Simulation summary

## HgAl2SiO6 (space group P-3m1)
MACE-MPA-0+D3(BJ) (machine-learned potential) results
E_f: -2.2 eV atom⁻¹

## MgCd3Te4 (space group Cc)
DFT (LDA) results
remark: doubtful: it includes the strain energy of another functional's geometry
E_f: -0.5 eV atom⁻¹

## HfZr2TiO8 (space group C222)
DFT-PBE results
remark: doubtful: it includes the strain energy of another functional's geometry
E_f: -3.3 eV atom⁻¹

## Co3Cu5 (space group P2/m)
DFT-PBE results
E_f: 0.1 eV atom⁻¹

## Y3AlO6 (space group R3)
DFT (LDA) results
remark: doubtful: it includes the strain energy of another functional's geometry
E_f: -3.7 eV atom⁻¹

## SrSeS (space group Cc)
DFT-r2SCAN results
E_f: -1.6 eV atom⁻¹

## ScGaN2 (space group P-3m1)
DFT-PBE results
E_f: -0.9 eV atom⁻¹

## Cs4LiFeBr8 (space group P4/mmm)
PET-OMat-S (machine-learned potential) results
E_f: -1.4 eV atom⁻¹

## BaSn3O6 (space group R3m)
DFT-PBEsol results
E_f: -1.5 eV atom⁻¹

## Pb2ZrHfO6 (space group I4mm)
DFT-PBE results
E_f: -2.5 eV atom⁻¹

## SrCdO2 (space group P4/mmm)
DFT-r2SCAN results
remark: doubtful: it includes the strain energy of another functional's geometry
E_f: -2.1 eV atom⁻¹

## Hf2Cd (space group I4/mmm)
SevenNet-l3i5 (machine-learned potential) results
E_f: -0.1 eV atom⁻¹